First-principles data

Crystal & Case & Method & Remark & Result \\
\hline
B solute at the Σ5(310)[001] STGB in fcc Ir & areal solute density 1/0.94 nm⁻² & RPBE & the same calculation in r2SCAN missed its lab check & lowest segregation energy, referenced to an interstitial site in bulk Ir (negative values favour segregation) -1.60 eV \\
H segregant at the N-terminated Ir(111)/TiN(111) coincidence interface & lowest-energy interstitial position, area per solute 1.02 nm², commensurate at 16:13 surface cells, twist angle of 13.9°, in-plane strains of 0.8% and 0.8% in TiN & r2SCAN meta-GGA & not checked against measurements; an idealized interface, with no sites tried inside the TiN & impurity segregation energy, bulk Ir interstitial site as zero (negative = exothermic segregation) -1.16 eV \\
H at the coincidence interface of Ir(111) with Ta-terminated WC-type TaN(0001) & one solute atom per 1.02 nm², matched at 16:13 surface cells, rotated by 13.9°, TaN strained by 2.7% and 2.7% & DFT (PBEsol) & not checked against measurements; an idealized interface, with no sites tried inside the TaN & lowest segregation energy, referenced to an interstitial site in bulk Ir (negative values favour segregation) -1.12 eV \\
N at the coincidence interface of Ir(111) with O-terminated α-quartz SiO2(0001) & substituting for Ir 1.0 Å from the interface plane, one solute atom per 0.83 nm², matched at 13:4 surface cells, rotated by 13.9°, SiO2 strained by -0.4% and -0.4% & r2SCAN meta-GGA & not checked against measurements; an idealized interface, with no sites tried inside the SiO2; the partner has distorted; the solute relaxes over 1 Å off that site & impurity segregation energy, bulk Ir interstitial site as zero (negative = exothermic segregation) -1.15 eV \\
H at the coincidence interface between Ir(111) and bcc Ta(110) & one solute per 0.77 nm² of interface, lattice-matched at 6:5 surface cells with a 19.5° twist, mismatch strain of 0.8% and -1.3% taken up by Ta & RPBE & not checked against measurements; an idealized interface, with no sites tried inside the Ta & lowest segregation energy, referenced to an interstitial site in bulk Ir (negative values favour segregation) -1.19 eV \\
B at the coherent interface of Ir(111) with Ru(0001) & one solute atom per 0.77 nm², matched at 1:1 surface cells, rotated by 0°, Ru strained by 0.5% and 0.5% & DFT (PBEsol) & not checked against measurements; an idealized interface, with no sites tried inside the Ru & lowest segregation energy, referenced to an interstitial site in bulk Ir (negative values favour segregation) -0.24 eV \\